Calculations on an O atom (bonded to 2 Ga; to 3 Ga without the defect; 2.50 Å from the defect) at an O vacancy (charge +2; the missing O was bonded to 2 In and 2 Ga; nearest metals Ga at 2.0 Å, In at 2.4 Å, In at 3.0 Å, Ga at 3.1 Å and In at 3.3 Å) in amorphous In-Ga-O with In:Ga = 1:5 with r²SCAN (remark: not checked against measurements; a learned potential made the glass; includes a lasting rearrangement of the glass; without the cell's charged background, about 0.2 eV higher per unit of positive charge; with the core hole its sign may differ) yield an initial-state O 1s binding-energy shift (relative to its element's mean in the defect-free film) of -0.47 eV and an initial-state O 1s binding-energy shift (relative to the same atom without the defect) of -0.51 eV.
With harmonic transition-state theory on rev-vdW-DF2, we obtain for the reaction Al(C2H5)2(acac)* → Al(C2H5)(acac)* + C2H5* on Al-terminated θ-CuAl2(001) (acac: acetylacetonate) (remark: this method missed its lab check on barriers) a log10 of the forward rate constant in s⁻¹ (200 °C) of 5.5, a log10 of the forward rate constant in s⁻¹ (300 °C) of 6.8, a log10 of the forward rate constant in s⁻¹ (400 °C) of 7.7, a log10 of the backward rate constant in s⁻¹ (300 °C, per site at unit coverages) of 4.1 and a log10 of the reaction probability per collision from the gas (300 °C) of 0.0.
With r²SCAN, we obtain for the carbon-hydrogen pair (C_As–Hᵢ) in zinc-blende gallium(III) arsenide (charge 0, C3v symmetry, local vibrational mode: the highest of 4, mainly a stretch of C-H) an anharmonic fundamental wavenumber (along this mode alone) of 2636 cm-1, an anharmonic first-overtone wavenumber of 5114 cm-1, an anharmonic fundamental wavenumber (with D in place of H) of 1964 cm-1, an anharmonic H/D wavenumber ratio of 1.342 and an anharmonic change of the wavenumber (from the harmonic one) of -5.8 %.
Calculations on a Cl atom (in Cl2Hf; bonded to Hf, and to Ti of the surface; one of 2 alike) of the adsorbed product of the step HfCl3* → HfCl2* + Cl* (earlier: HfCl4 dissociates at its bond to Cl) on pristine TiN(100) (coverage = 0.86/nm2) with r2SCAN on r2SCAN+rVV10 geometries (remark: the product may have lower forms) yield a Bader charge of Cl (ground state) of -0.69 e, a Bader charge of Cl (with the core hole, counting its charge) of -0.04 e and an adsorbate's gain of Bader electrons with the core hole (which overstates the charge transfer) of 0.68.
Calculations on the gas-phase reaction SiCl(CH3)3 + SiH3OH → Si(CH3)3(OSiH3) + HCl (second reactant: a molecular model of a lone silanol, in its smallest model; surface modeled: silica) with transition-state theory with Eckart tunneling on r2SCAN-D4//ωB97X-D3(BJ) (remark: not checked against measurements) yield a log10 of the rate constant in cm³ molecule⁻¹ s⁻¹ (100 °C, high-pressure limit) of -29.6, a log10 of the rate constant in cm³ molecule⁻¹ s⁻¹ (200 °C, high-pressure limit) of -26.5, a log10 of the rate constant in cm³ molecule⁻¹ s⁻¹ (300 °C, high-pressure limit) of -24.5 and a log10 of the rate constant in cm³ molecule⁻¹ s⁻¹ (400 °C, high-pressure limit) of -23.0.
With r²SCAN, we obtain for a Ga atom (bonded to 4 O; 3.84 Å from the defect) at an O vacancy (charge 0; the missing O was bonded to 1 Ga and 3 Zn; nearest metals Zn at 1.5 Å, Ga at 1.5 Å, Zn at 2.0 Å, Zn at 2.3 Å and Zn at 3.4 Å) in amorphous mixed oxide of indium, gallium and zinc in the atomic proportions 1:3:6 (remark: not checked against measurements; a learned potential made the glass; with the core hole its sign may differ) an initial-state Ga 1s binding-energy shift (relative to its element's mean in the defect-free film) of 0.39 eV and an initial-state Ga 1s binding-energy shift (relative to the same atom without the defect) of -0.20 eV.
Calculations on HCO* → CH* + O* on Mo(111) with r2SCAN+rVV10//rev-vdW-DF2 (remark: the same calculation in rev-vdW-DF2 missed its lab check) yield an activation barrier from the adsorbed reactant of 0.48 eV.
With transition-state theory on r2SCAN+rVV10 with rev-vdW-DF2's prefactor, we obtain for an isolated Cl adatom on clean β-Mo₂N(001) (remark: this method missed its lab check on barriers; the slab's magnetism may be an artefact) a rate per path of hopping in the easiest direction (25 °C) of 5.2e+08 s⁻¹, a rate per path of hopping in the easiest direction (100 °C) of 2.7e+09 s⁻¹, a rate per path of hopping in the easiest direction (250 °C) of 1.8e+10 s⁻¹ and a rate per path of hopping in the easiest direction (400 °C) of 4.9e+10 s⁻¹.
With r²SCAN, we obtain for a trivalent carbon defect bonded to three silicon atoms near the interface of SiO₂ on the polar faces of 4H-SiC (0.8 Å into the 4H-SiC from interface 2, the C face, (000-1), of 4H-SiC against SiO2, total charge -1, reaction: C-H + H in a bond of the channel → bare C + H2) (remark: one path at one site in one model; the bonds that change differ from those named; an end point may not be fully relaxed; the path dips below its end; the reactants have a lower arrangement; the same calculation in HSE06 missed its lab check) a reaction energy (final less initial state) of -2.32 eV.
Calculations on an O atom (neighbours Ga at 1.94 Å (which has 5 O), In at 2.08 Å (4 O), In at 2.19 Å (6 O); 3.5 Å from the defect) at an O vacancy (charge 0; the missing O was bonded to 2 In and 2 Ga; nearest metals Ga at 1.7 Å, In at 1.8 Å, In at 2.4 Å, Ga at 2.5 Å and In at 3.3 Å) in amorphous InGaZnO4 of low density (5.53 g/cm³) with HSE06 ΔSCF on r2SCAN geometries (remark: not checked against measurements; a learned potential made the glass) yield a core-level O 1s binding-energy shift (relative to its element's mean in the defect-free film) of -0.50 eV.
With a collision-limit estimate on ωB97M-V//PBE0-D3(BJ), we obtain for the gas-phase reaction Cu(acac)(PF3) → Cu(acac) + PF3 (acac: acetylacetonato) (remark: not checked against measurements) a log10 of an upper bound on the high-pressure rate constant in s⁻¹ (200 °C) of 3.5, a log10 of an upper bound on the high-pressure rate constant in s⁻¹ (300 °C) of 6.0 and a log10 of an upper bound on the high-pressure rate constant in s⁻¹ (400 °C) of 7.8.
Calculations on chromium replacing carbon (Cr_C) in β-carborundum (q = +1, spin moment 3 μB, Cr relaxed off-site into an interstitial-vacancy-like configuration, defect density 1e20 cm⁻³, T = 300 K, RTA without phonon-carrier scattering) with HSE06 (partly with r2SCAN force constants) + T-matrix and Boltzmann transport (remark: the same calculation in r2SCAN missed its lab check on dopants that give free carriers; the defect's scattering is probably a little low; leaves out scattering by the defect's spin or reorientation; may not be converged in the phonon mesh) yield a phonon frequency (below which 50% of the heat is carried) of 1.9 THz and a phonon mean free path (below which 50% of the heat is carried) of 3900 nm.